Relaxed structures from a DFT study of Mg on Se's site in free-standing monolayer 2H-WSe2

They can include metastable forms and reference structures, such as a clean host or a free molecule. Learned potentials proposed many of the starting structures, and made any amorphous part.

A slab (MgSe71W36, charge -2), relaxed in r2SCAN+rVV10:
108
Lattice="19.7951 0 0 -9.8975 17.143 0 0 0 19" pbc="T T F"
Se 3.34 1.884 7.748
Se -1.651 4.806 7.748
Se 8.21 16.166 7.747
Se 0.001 1.905 7.78
Se 6.609 1.904 7.809
Se 9.899 1.905 7.822
Se 13.189 1.903 7.808
Se 16.463 1.885 7.752
Se 1.649 4.802 7.752
Se 4.952 4.763 7.808
Se 8.25 4.761 7.824
Se 11.546 4.762 7.824
Se 14.845 4.763 7.808
Se -3.303 7.628 7.808
Se 0.001 7.64 7.793
Se 3.303 7.626 7.808
Se 6.599 7.62 7.824
Se 9.898 7.619 7.83
Se 13.197 7.621 7.824
Se -4.949 10.477 7.822
Se -1.65 10.484 7.812
Se 1.651 10.484 7.812
Se 4.949 10.475 7.821
Se 8.247 10.475 7.823
Se 11.548 10.475 7.824
Se -6.593 13.327 7.808
Se -3.292 13.329 7.812
Se 0 13.333 7.816
Se 3.293 13.328 7.811
Se 6.593 13.325 7.807
Se 9.899 13.332 7.807
Se -8.213 16.172 7.752
Se -4.931 16.18 7.794
Se -1.642 16.187 7.812
Se 1.642 16.187 7.812
Se 4.931 16.18 7.793
W 3.309 0 9.434
W 1.696 2.875 9.375
W 18.11 2.887 9.376
W -0.004 5.724 9.434
W 6.593 17.135 9.433
W 9.889 17.096 9.376
W 4.944 2.844 9.456
W 14.852 2.844 9.455
W 8.248 2.854 9.486
W 11.55 2.853 9.485
W -3.285 5.716 9.455
W 3.285 5.715 9.455
W 6.596 5.712 9.482
W 9.898 5.712 9.491
W 13.2 5.713 9.481
W -4.945 8.572 9.485
W -1.648 8.58 9.469
W 1.649 8.579 9.469
W 4.945 8.571 9.484
W 8.247 8.573 9.491
W 11.549 8.573 9.491
W -6.596 11.433 9.485
W -3.295 11.431 9.482
W 0 11.429 9.479
W 3.296 11.431 9.482
W 6.596 11.431 9.484
W 9.898 11.432 9.481
W -8.238 14.298 9.455
W -4.941 14.283 9.47
W -1.648 14.285 9.479
W 1.649 14.285 9.479
W 4.941 14.282 9.469
W 8.24 14.297 9.454
W -3.292 17.137 9.47
W 0 17.139 9.482
W 3.292 17.138 9.469
Se 3.246 1.897 11.108
Se 6.581 1.899 11.137
Se 9.899 1.901 11.148
Se 13.217 1.899 11.136
Se 16.556 1.897 11.102
Se -1.614 4.717 11.108
Se 1.613 4.715 11.102
Se 14.868 4.749 11.121
Se 4.928 4.75 11.122
Se 11.555 4.758 11.15
Se -3.285 7.607 11.136
Se 0.001 7.608 11.119
Se 3.285 7.605 11.135
Se 6.592 7.615 11.149
Se 13.204 7.615 11.15
Se -4.946 10.478 11.147
Se -1.647 10.474 11.143
Se 1.648 10.474 11.143
Se 4.946 10.478 11.147
Se 8.248 10.485 11.149
Se 11.547 10.485 11.149
Se -3.3 13.336 11.144
Se 0 13.333 11.143
Se 3.301 13.336 11.143
Se -6.603 13.353 11.136
Se 6.603 13.351 11.135
Se 9.898 13.358 11.121
Se -8.272 16.248 11.102
Se -4.959 16.196 11.119
Se -1.652 16.19 11.144
Se 1.653 16.189 11.144
Se 4.96 16.196 11.117
Se 8.268 16.24 11.107
Se 8.242 4.758 11.15
Se 9.898 7.619 11.154
Mg 0.005 1.904 11.253

A slab (MgSe71W36, charge -2, net moment 2 μB), relaxed in r2SCAN+rVV10:
108
Lattice="19.7951 0 0 -9.8975 17.143 0 0 0 19" pbc="T T F"
Se -0.005 1.89 7.563
Se 3.283 1.898 7.636
Se 16.508 1.906 7.631
Se -1.654 4.806 7.601
Se 1.643 4.788 7.615
Se -8.217 16.151 7.594
Se 8.232 16.165 7.603
Se 6.589 1.905 7.685
Se 9.897 1.906 7.697
Se 13.204 1.907 7.682
Se 4.937 4.754 7.682
Se 8.242 4.756 7.7
Se 11.547 4.757 7.698
Se 14.85 4.761 7.675
Se -3.301 7.629 7.675
Se 0 7.649 7.655
Se 3.298 7.62 7.679
Se 6.592 7.611 7.695
Se 9.895 7.61 7.699
Se 13.198 7.615 7.692
Se -4.946 10.475 7.686
Se -1.648 10.491 7.678
Se 1.652 10.49 7.68
Se 4.947 10.474 7.689
Se 8.244 10.466 7.689
Se 11.55 10.466 7.687
Se -6.59 13.32 7.671
Se -3.292 13.335 7.68
Se 0.003 13.342 7.686
Se 3.299 13.337 7.682
Se 6.596 13.324 7.672
Se 9.899 13.316 7.66
Se -4.941 16.187 7.664
Se -1.645 16.194 7.687
Se 1.651 16.195 7.687
Se 4.952 16.194 7.668
W -1.578 2.908 9.235
W 1.563 2.871 9.249
W -9.871 17.121 9.207
W 13.207 0.001 9.342
W 16.535 -0.002 9.299
W 4.915 2.844 9.329
W 14.877 2.852 9.323
W -3.278 5.711 9.321
W -0.012 5.725 9.294
W 3.271 5.703 9.326
W -1.646 8.583 9.333
W 1.646 8.581 9.335
W -6.596 11.427 9.347
W -3.296 11.434 9.348
W 0.002 11.436 9.347
W 3.299 11.435 9.349
W 6.597 11.429 9.349
W 9.898 11.423 9.342
W -8.247 14.291 9.309
W -4.946 14.286 9.334
W -1.648 14.289 9.35
W 4.954 14.29 9.336
W 8.255 14.295 9.309
W -6.63 17.123 9.298
W -3.304 17.141 9.342
W 9.9 -0.001 9.356
W 8.238 2.849 9.359
W 11.556 2.851 9.358
W 6.583 5.706 9.355
W 9.895 5.707 9.363
W 13.206 5.71 9.352
W -4.944 8.572 9.35
W 4.941 8.569 9.353
W 8.243 8.565 9.359
W 11.549 8.566 9.357
W 1.654 14.291 9.35
Se 3.177 1.897 10.957
Se 6.56 1.9 11.008
Se 9.898 1.902 11.021
Se 13.237 1.904 11.006
Se 16.62 1.917 10.952
Se -1.596 4.723 10.98
Se 1.581 4.711 10.976
Se 4.909 4.742 10.999
Se 14.88 4.749 10.994
Se 8.234 4.754 11.021
Se 11.558 4.756 11.02
Se -3.282 7.606 10.999
Se -0.002 7.609 10.984
Se 3.279 7.601 11.002
Se 6.585 7.611 11.019
Se 9.896 7.615 11.023
Se 13.207 7.614 11.017
Se -4.945 10.479 11.013
Se -1.647 10.478 11.008
Se 1.649 10.478 11.009
Se 4.947 10.479 11.014
Se 8.248 10.481 11.013
Se 11.547 10.48 11.013
Se -3.305 13.341 11.009
Se 0.003 13.338 11.014
Se 3.311 13.343 11.01
Se -6.609 13.352 10.995
Se 6.616 13.356 10.996
Se 9.9 13.35 10.983
Se -8.291 16.24 10.968
Se -4.98 16.201 10.985
Se -1.657 16.194 11.014
Se 1.663 16.196 11.015
Se 4.99 16.209 10.984
Se 8.313 16.251 10.958
Mg -0.026 1.826 11.437

A slab (MgSe71W36, charge -2), relaxed in HSE06:
108
Lattice="19.7233 0 0 -9.8616 17.0809 0 0 0 19" pbc="T T F"
Se 0 1.898 7.802
Se 3.331 1.876 7.757
Se 6.586 1.895 7.812
Se 9.863 1.897 7.826
Se 13.14 1.895 7.813
Se 16.4 1.877 7.762
Se 4.933 4.746 7.813
Se 8.22 4.743 7.825
Se 11.505 4.744 7.826
Se 14.792 4.746 7.815
Se -1.646 4.792 7.758
Se 1.644 4.788 7.76
Se -3.29 7.603 7.814
Se 0 7.61 7.805
Se 3.29 7.601 7.812
Se 6.574 7.593 7.825
Se 9.862 7.592 7.831
Se 13.15 7.593 7.826
Se -4.93 10.44 7.827
Se -1.644 10.446 7.818
Se 1.644 10.446 7.818
Se 4.93 10.439 7.826
Se 8.217 10.438 7.826
Se 11.507 10.438 7.826
Se -6.567 13.278 7.813
Se -3.28 13.281 7.818
Se 0 13.285 7.822
Se 3.281 13.281 7.818
Se 6.567 13.277 7.813
Se 9.862 13.283 7.814
Se -8.181 16.111 7.761
Se -4.915 16.123 7.805
Se -1.636 16.128 7.818
Se 1.638 16.128 7.818
Se 4.916 16.123 7.806
Se 8.178 16.106 7.757
W 3.295 0 9.441
W 1.7 2.871 9.382
W 18.033 2.883 9.384
W -0.004 5.7 9.442
W 9.855 17.021 9.383
W 6.571 17.075 9.442
W 4.932 2.833 9.458
W 8.218 2.844 9.484
W 11.508 2.843 9.484
W 14.794 2.833 9.459
W -3.275 5.701 9.459
W 3.276 5.7 9.458
W 6.574 5.693 9.48
W 9.862 5.691 9.488
W 13.151 5.693 9.481
W -4.927 8.542 9.485
W 1.645 8.549 9.473
W 4.927 8.541 9.484
W 8.216 8.542 9.488
W 11.508 8.542 9.488
W -1.644 8.55 9.474
W -6.572 11.391 9.485
W -3.283 11.39 9.484
W 0 11.389 9.482
W 3.284 11.389 9.484
W 6.572 11.389 9.484
W 9.862 11.388 9.481
W -8.206 14.242 9.458
W -4.923 14.229 9.473
W -1.642 14.234 9.482
W 1.643 14.233 9.482
W 4.923 14.229 9.474
W 8.207 14.24 9.459
W -3.279 17.077 9.473
W 0.001 17.077 9.484
W 3.28 17.077 9.474
Se 3.243 1.894 11.11
Se 6.561 1.893 11.135
Se 9.863 1.895 11.144
Se 13.165 1.894 11.136
Se 16.487 1.894 11.107
Se -1.616 4.708 11.111
Se 1.616 4.704 11.105
Se 4.913 4.735 11.119
Se 8.213 4.742 11.144
Se 11.511 4.742 11.144
Se 14.811 4.734 11.12
Se -3.276 7.582 11.136
Se 0.001 7.58 11.119
Se 3.276 7.58 11.135
Se 6.569 7.588 11.144
Se 9.862 7.591 11.146
Se 13.155 7.588 11.145
Se -4.928 10.441 11.145
Se -1.642 10.437 11.143
Se 1.642 10.437 11.143
Se 4.928 10.439 11.144
Se 8.218 10.445 11.145
Se 11.505 10.445 11.145
Se -6.578 13.301 11.136
Se -3.287 13.288 11.143
Se 0 13.285 11.143
Se 3.288 13.287 11.143
Se 6.578 13.299 11.135
Se 9.862 13.306 11.12
Se -4.94 16.138 11.118
Se -1.646 16.132 11.143
Se 1.646 16.131 11.143
Se 4.941 16.138 11.119
Se -8.239 16.178 11.106
Se 8.237 16.172 11.111
Mg 0.004 1.897 11.243

A slab (MgSe71W36, charge -2, net moment 2 μB), relaxed in HSE06:
108
Lattice="19.7233 0 0 -9.8616 17.0809 0 0 0 19" pbc="T T F"
Se -0.006 1.883 7.562
Se 3.273 1.889 7.626
Se 16.447 1.899 7.626
Se -1.651 4.792 7.593
Se 1.635 4.77 7.607
Se 0 7.622 7.645
Se -8.186 16.089 7.588
Se 8.202 16.105 7.6
Se 6.565 1.898 7.672
Se 9.861 1.899 7.685
Se 13.156 1.9 7.671
Se 4.919 4.737 7.671
Se 8.211 4.739 7.686
Se 11.505 4.74 7.685
Se 14.794 4.744 7.666
Se -3.29 7.602 7.664
Se 3.285 7.593 7.668
Se 6.568 7.584 7.682
Se 9.859 7.583 7.686
Se 13.149 7.588 7.679
Se -4.929 10.437 7.675
Se 4.929 10.436 7.678
Se 8.214 10.428 7.677
Se 11.507 10.428 7.676
Se -1.643 10.453 7.667
Se 1.647 10.452 7.669
Se -6.566 13.27 7.66
Se -3.28 13.287 7.668
Se 0.004 13.294 7.674
Se 3.288 13.29 7.672
Se 6.572 13.276 7.662
Se 9.862 13.267 7.653
Se -4.924 16.128 7.655
Se -1.639 16.135 7.675
Se 1.647 16.137 7.676
Se 4.937 16.136 7.662
W -1.579 2.905 9.223
W 1.566 2.859 9.236
W -9.83 17.052 9.2
W 9.864 -0.001 9.34
W 13.159 0.002 9.329
W 16.474 -0.001 9.292
W 4.9 2.834 9.314
W 8.208 2.84 9.342
W 11.513 2.842 9.342
W 14.819 2.842 9.311
W -3.269 5.693 9.308
W -0.016 5.709 9.282
W 3.26 5.684 9.313
W 6.56 5.685 9.339
W 9.858 5.686 9.346
W 13.156 5.691 9.336
W -4.928 8.541 9.335
W 4.923 8.538 9.338
W 8.213 8.534 9.343
W 11.506 8.535 9.341
W -1.642 8.553 9.319
W 1.64 8.55 9.321
W -6.572 11.384 9.333
W -3.284 11.392 9.332
W 0.002 11.395 9.332
W 3.288 11.394 9.335
W 6.573 11.387 9.334
W 9.862 11.379 9.329
W -8.215 14.234 9.298
W -4.928 14.233 9.32
W -1.642 14.237 9.334
W 1.648 14.239 9.336
W 4.936 14.238 9.324
W 8.223 14.238 9.298
W -6.604 17.058 9.286
W -3.291 17.079 9.327
Se 3.173 1.888 10.941
Se 16.553 1.914 10.937
Se 8.282 16.184 10.944
Se 6.538 1.893 10.989
Se 9.862 1.896 11
Se 13.186 1.898 10.989
Se -1.595 4.712 10.966
Se 1.576 4.697 10.958
Se 4.892 4.725 10.981
Se 8.204 4.737 11.001
Se 11.514 4.739 11
Se 14.822 4.734 10.977
Se -3.272 7.58 10.981
Se -0.003 7.584 10.968
Se 3.267 7.574 10.984
Se 6.561 7.583 11
Se 9.86 7.587 11.003
Se 13.157 7.586 10.998
Se -4.927 10.44 10.994
Se -1.641 10.44 10.99
Se 1.643 10.44 10.991
Se 4.928 10.44 10.996
Se 8.218 10.44 10.995
Se 11.506 10.44 10.995
Se -6.583 13.299 10.979
Se -3.292 13.292 10.991
Se 0.003 13.29 10.995
Se 3.298 13.295 10.993
Se 6.591 13.305 10.981
Se 9.864 13.298 10.967
Se -4.96 16.141 10.967
Se -1.65 16.135 10.995
Se 1.657 16.137 10.996
Se 4.971 16.15 10.969
Se -8.256 16.173 10.954
Mg -0.027 1.823 11.438

A slab (MgSe71W36, charge +2), relaxed in HSE06:
108
Lattice="19.7233 0 0 -9.8616 17.0809 0 0 0 19" pbc="T T F"
Se 0.001 1.898 7.482
Se 3.272 1.927 7.615
Se 16.43 1.916 7.603
Se -1.66 4.74 7.595
Se 1.661 4.717 7.615
Se 0.003 7.588 7.649
Se -8.23 16.12 7.595
Se -4.932 16.136 7.65
Se 8.231 16.117 7.603
Se 6.567 1.908 7.665
Se 9.859 1.905 7.675
Se 13.151 1.91 7.667
Se 4.933 4.746 7.667
Se 8.216 4.747 7.677
Se 11.501 4.747 7.676
Se 14.784 4.747 7.663
Se -3.295 7.586 7.659
Se 3.293 7.58 7.665
Se 6.576 7.589 7.677
Se 9.859 7.589 7.68
Se 13.143 7.591 7.673
Se -4.937 10.435 7.67
Se -1.646 10.436 7.659
Se 1.648 10.435 7.662
Se 4.936 10.432 7.675
Se 8.218 10.433 7.676
Se 11.502 10.433 7.673
Se -6.583 13.281 7.659
Se -3.29 13.284 7.659
Se 0.001 13.286 7.663
Se 3.292 13.283 7.664
Se 6.586 13.281 7.667
Se 9.859 13.276 7.663
Se -1.644 16.137 7.662
Se 1.644 16.138 7.664
Se 4.933 16.133 7.657
W 0.003 0.077 9.192
W -1.574 2.81 9.192
W 1.557 2.797 9.232
W 3.243 0.026 9.276
W 6.565 0.007 9.32
W 9.861 0.002 9.33
W 13.158 0.009 9.324
W 16.48 0.025 9.282
W 4.903 2.847 9.322
W 8.208 2.849 9.337
W 11.51 2.85 9.338
W 14.816 2.851 9.321
W 0.001 5.642 9.276
W -3.275 5.673 9.312
W 3.274 5.669 9.322
W 6.57 5.691 9.34
W 9.859 5.692 9.343
W 13.148 5.693 9.336
W -1.646 8.528 9.316
W 1.645 8.529 9.319
W 4.927 8.53 9.337
W 8.216 8.539 9.343
W 11.504 8.539 9.34
W 14.793 8.532 9.332
W -3.289 11.386 9.325
W 0 11.382 9.322
W 3.289 11.385 9.329
W 6.58 11.39 9.338
W 9.861 11.386 9.336
W 13.143 11.392 9.332
W -4.942 14.238 9.316
W -1.648 14.237 9.323
W 1.649 14.237 9.325
W 4.943 14.237 9.323
W -8.23 14.254 9.312
W 8.233 14.251 9.321
Se 3.195 1.893 10.944
Se -1.595 4.674 10.935
Se 1.594 4.668 10.944
Se -8.255 16.209 10.935
Se 6.549 1.895 10.989
Se 9.859 1.897 10.996
Se 13.169 1.9 10.99
Se 16.518 1.889 10.956
Se 4.916 4.736 10.993
Se 8.212 4.741 11.005
Se 11.508 4.744 11.004
Se 14.804 4.745 10.986
Se -0.001 7.55 10.958
Se -3.275 7.572 10.982
Se 3.273 7.57 10.989
Se 6.569 7.588 11.005
Se 9.861 7.591 11.006
Se 13.152 7.591 11.001
Se -4.93 10.438 10.99
Se -1.643 10.428 10.983
Se 1.64 10.428 10.986
Se 4.928 10.436 10.996
Se 8.218 10.44 11.004
Se 11.507 10.441 11.001
Se -6.585 13.305 10.983
Se -3.295 13.291 10.983
Se -0.001 13.284 10.983
Se 3.293 13.29 10.988
Se 6.586 13.3 10.989
Se 9.868 13.294 10.986
Se -1.654 16.134 10.986
Se 1.651 16.135 10.988
Se 4.962 16.15 10.964
Se -4.967 16.152 10.958
Se 8.251 16.205 10.956
Mg -0.417 1.653 11.518

A slab (MgSe71W36, charge +1, net moment 1 μB), relaxed in HSE06:
108
Lattice="19.7233 0 0 -9.8616 17.0809 0 0 0 19" pbc="T T F"
Se -0.003 1.915 7.569
Se 3.327 1.894 7.633
Se 16.39 1.89 7.625
Se 6.587 1.898 7.709
Se 9.861 1.896 7.72
Se 13.134 1.897 7.707
Se 1.656 4.741 7.669
Se 4.94 4.75 7.717
Se 8.222 4.749 7.727
Se 11.499 4.749 7.725
Se -1.656 4.756 7.656
Se 14.78 4.751 7.711
Se -3.296 7.583 7.726
Se 0.002 7.58 7.722
Se 3.296 7.578 7.731
Se 6.579 7.595 7.739
Se 9.86 7.598 7.741
Se 13.142 7.597 7.735
Se -4.939 10.435 7.739
Se -1.646 10.426 7.73
Se 1.649 10.425 7.732
Se 4.94 10.434 7.743
Se 8.222 10.443 7.746
Se 11.501 10.443 7.744
Se -6.588 13.286 7.73
Se -3.288 13.271 7.724
Se 0.002 13.27 7.726
Se 3.291 13.271 7.727
Se 6.59 13.287 7.733
Se 9.862 13.29 7.738
Se -8.246 16.138 7.686
Se -4.922 16.117 7.702
Se -1.639 16.121 7.714
Se 1.641 16.121 7.715
Se 4.926 16.117 7.704
Se 8.251 16.141 7.691
W 1.654 2.77 9.25
W 18.057 2.792 9.234
W 3.273 0.019 9.332
W 16.453 0.022 9.332
W 0.013 0.124 9.307
W -0.001 5.645 9.345
W 13.15 -0.001 9.368
W 4.924 2.837 9.36
W 8.218 2.844 9.383
W 11.505 2.845 9.382
W 14.798 2.839 9.355
W 3.283 5.663 9.375
W 6.577 5.69 9.392
W 9.861 5.693 9.395
W 13.144 5.691 9.388
W 16.438 5.667 9.368
W -1.645 8.52 9.386
W 1.646 8.519 9.389
W 4.931 8.53 9.402
W 8.218 8.543 9.406
W 11.504 8.543 9.404
W 14.792 8.532 9.398
W -6.58 11.395 9.402
W -3.287 11.379 9.393
W 0.001 11.373 9.39
W 3.289 11.379 9.396
W 6.581 11.396 9.405
W 9.862 11.397 9.407
W -4.934 14.232 9.38
W -1.644 14.227 9.382
W 1.647 14.227 9.383
W 4.937 14.233 9.383
W -8.228 14.263 9.388
W 8.231 14.264 9.39
W -3.286 17.079 9.368
W 0.001 17.075 9.378
Se 3.249 1.878 11.003
Se 6.563 1.891 11.032
Se 9.862 1.891 11.042
Se 13.161 1.894 11.03
Se 16.476 1.885 10.997
Se 1.607 4.646 11.005
Se -1.613 4.655 11.002
Se 4.928 4.724 11.038
Se 14.794 4.727 11.031
Se -0.001 7.544 11.028
Se -3.281 7.56 11.046
Se -3.29 13.285 11.046
Se 0.001 13.279 11.045
Se 3.292 13.286 11.049
Se -4.949 16.145 11.016
Se -1.648 16.13 11.038
Se 1.65 16.131 11.038
Se 4.952 16.148 11.017
Se -8.24 16.226 11.008
Se 8.252 16.233 11.005
Se 8.218 4.736 11.054
Se 11.506 4.737 11.052
Se 3.28 7.558 11.051
Se 6.574 7.583 11.063
Se 9.862 7.588 11.065
Se 13.15 7.584 11.06
Se -4.931 10.436 11.058
Se -1.642 10.42 11.051
Se 1.643 10.421 11.053
Se 4.932 10.435 11.061
Se 8.219 10.445 11.07
Se 11.506 10.444 11.068
Se -6.581 13.31 11.051
Se 6.584 13.312 11.054
Se 9.863 13.311 11.059
Mg -0.033 2.25 11.431

A slab (MgSe71W36, charge +1, net moment 1 μB), relaxed in HSE06:
108
Lattice="19.7233 0 0 -9.8616 17.0809 0 0 0 19" pbc="T T F"
Se -0.019 1.888 7.569
Se -1.663 4.785 7.627
Se -8.197 16.096 7.631
Se 3.263 1.917 7.687
Se 6.562 1.907 7.731
Se 9.857 1.904 7.74
Se 13.149 1.908 7.728
Se 16.42 1.903 7.661
Se 1.648 4.71 7.689
Se 4.922 4.739 7.738
Se 8.208 4.744 7.744
Se 11.494 4.745 7.736
Se 14.778 4.749 7.713
Se -3.298 7.602 7.707
Se 0.006 7.601 7.704
Se 3.289 7.574 7.732
Se 6.568 7.583 7.745
Se 9.851 7.586 7.741
Se 13.138 7.592 7.726
Se -4.933 10.437 7.72
Se -1.64 10.444 7.714
Se 1.653 10.44 7.725
Se 4.935 10.43 7.742
Se 8.213 10.429 7.738
Se 11.5 10.43 7.727
Se -6.571 13.271 7.708
Se -3.28 13.284 7.714
Se 0.009 13.289 7.725
Se 3.297 13.286 7.731
Se 6.586 13.281 7.73
Se 9.858 13.271 7.716
Se -4.918 16.13 7.702
Se -1.637 16.138 7.724
Se 1.65 16.139 7.73
Se 4.938 16.135 7.722
Se 8.221 16.119 7.666
W 0.065 0.022 9.246
W -1.605 2.892 9.239
W 3.258 0.001 9.332
W 16.474 0.022 9.346
W 1.536 2.777 9.307
W -0.014 5.666 9.332
W 6.57 0.002 9.38
W 9.865 0.002 9.394
W 13.162 0.01 9.387
W 4.896 2.839 9.388
W 8.204 2.845 9.402
W 11.509 2.849 9.399
W 14.813 2.856 9.37
W -3.281 5.691 9.356
W 3.263 5.665 9.389
W 6.562 5.686 9.407
W 9.855 5.69 9.405
W 13.145 5.696 9.389
W -1.646 8.538 9.368
W 1.643 8.534 9.381
W 4.923 8.528 9.404
W 8.212 8.536 9.406
W 11.501 8.538 9.395
W 14.79 8.539 9.382
W -3.286 11.388 9.378
W 0.003 11.386 9.382
W 3.291 11.388 9.395
W 6.579 11.39 9.401
W 9.862 11.384 9.391
W 13.147 11.386 9.382
W -8.217 14.241 9.358
W -4.933 14.232 9.368
W -1.642 14.236 9.382
W 1.653 14.239 9.39
W 4.946 14.24 9.388
W 8.238 14.249 9.373
Se 3.187 1.869 11.007
Se 13.176 1.906 11.047
Se 16.528 1.914 11.003
Se -1.615 4.716 11
Se 1.569 4.665 11.005
Se 14.806 4.75 11.033
Se -3.281 7.581 11.031
Se -0.007 7.564 11.016
Se -4.928 10.439 11.042
Se -1.643 10.432 11.038
Se 1.641 10.432 11.048
Se -6.579 13.296 11.032
Se -3.292 13.288 11.037
Se 0.002 13.286 11.045
Se 6.595 13.305 11.049
Se 9.874 13.295 11.036
Se -4.956 16.139 11.016
Se -1.65 16.132 11.046
Se -8.225 16.172 11.002
Se 4.968 16.154 11.029
Se 8.28 16.208 11.004
Se 6.545 1.89 11.052
Se 9.86 1.897 11.058
Se 4.904 4.728 11.059
Se 8.209 4.739 11.068
Se 11.509 4.745 11.061
Se 3.265 7.568 11.053
Se 6.565 7.585 11.069
Se 9.86 7.59 11.065
Se 13.152 7.593 11.052
Se 4.93 10.436 11.06
Se 8.221 10.441 11.062
Se 11.509 10.441 11.053
Se 3.298 13.292 11.052
Se 1.656 16.138 11.051
Mg -0.32 1.73 11.431

A slab (MgSe71W36, net moment 2 μB), relaxed in HSE06:
108
Lattice="19.7233 0 0 -9.8616 17.0809 0 0 0 19" pbc="T T F"
Se -0.003 1.896 7.651
Se 3.308 1.892 7.688
Se 16.408 1.891 7.687
Se -1.654 4.767 7.688
Se 1.649 4.765 7.689
Se -0.003 7.598 7.742
Se -8.204 16.111 7.687
Se -4.926 16.126 7.742
Se 4.92 16.125 7.742
Se 8.198 16.111 7.687
Se 6.575 1.9 7.752
Se 9.858 1.899 7.763
Se 13.142 1.9 7.751
Se 4.932 4.745 7.751
Se 8.216 4.744 7.765
Se 11.5 4.744 7.764
Se 14.785 4.745 7.75
Se -3.296 7.591 7.751
Se 3.29 7.59 7.752
Se 6.573 7.59 7.765
Se 9.858 7.589 7.769
Se 13.144 7.59 7.764
Se -4.936 10.435 7.763
Se -1.648 10.439 7.754
Se 1.643 10.439 7.755
Se 4.93 10.434 7.764
Se 8.215 10.434 7.764
Se 11.502 10.434 7.764
Se -6.579 13.277 7.751
Se -3.289 13.28 7.754
Se -0.003 13.283 7.757
Se 3.283 13.28 7.755
Se 6.573 13.277 7.752
Se 9.858 13.278 7.75
Se -1.643 16.13 7.755
Se 1.637 16.13 7.755
W 19.72 0.001 9.299
W 1.636 2.842 9.302
W 18.08 2.842 9.299
W 3.267 0.009 9.372
W 6.57 0 9.41
W 13.147 0.001 9.409
W 16.45 0.007 9.371
W 4.913 2.84 9.399
W 8.211 2.845 9.424
W 11.506 2.845 9.423
W 14.804 2.841 9.399
W -3.28 5.682 9.398
W -0.002 5.672 9.372
W 3.273 5.681 9.4
W 6.57 5.691 9.423
W 9.858 5.691 9.429
W 13.147 5.691 9.422
W -1.648 8.535 9.409
W 1.642 8.536 9.41
W 4.925 8.535 9.424
W 8.214 8.539 9.429
W 11.503 8.539 9.429
W 14.792 8.535 9.423
W -3.29 11.386 9.419
W -0.003 11.383 9.417
W 3.284 11.385 9.42
W 6.573 11.388 9.423
W 9.858 11.387 9.422
W 13.144 11.389 9.423
W -8.224 14.246 9.398
W -4.937 14.232 9.409
W -1.648 14.233 9.417
W 1.642 14.233 9.417
W 4.931 14.232 9.41
W 8.219 14.247 9.399
W -0.003 17.078 9.42
Se 3.22 1.891 11.039
Se 16.496 1.89 11.038
Se -1.611 4.691 11.037
Se 1.604 4.689 11.039
Se -8.248 16.187 11.037
Se 8.242 16.188 11.038
Se 6.55 1.895 11.073
Se 9.858 1.894 11.083
Se 13.166 1.896 11.072
Se 4.913 4.734 11.067
Se 8.21 4.74 11.087
Se 11.507 4.74 11.087
Se 14.805 4.734 11.066
Se -3.28 7.572 11.072
Se -0.003 7.565 11.052
Se 3.273 7.572 11.073
Se 6.566 7.587 11.087
Se 9.859 7.59 11.09
Se 13.151 7.587 11.086
Se -4.933 10.437 11.082
Se -1.646 10.43 11.077
Se 1.639 10.43 11.078
Se 4.926 10.437 11.083
Se 8.215 10.442 11.087
Se 11.502 10.442 11.086
Se -6.588 13.301 11.072
Se -3.296 13.287 11.077
Se -0.003 13.283 11.077
Se 3.289 13.287 11.077
Se 6.581 13.301 11.072
Se 9.859 13.301 11.066
Se -4.955 16.142 11.052
Se -1.653 16.132 11.078
Se 1.647 16.132 11.077
Se 4.949 16.142 11.052
Mg -0.004 1.894 11.349
